Calculated properties

formula  method  nearest-neighbour I_ads–Nb_surf distance [Å]  r(I–H) within the adsorbate [Å]
HI(ads) on NbSi$_2$(10-12) with Si termination  rev-vdW-DF2  3.04  1.67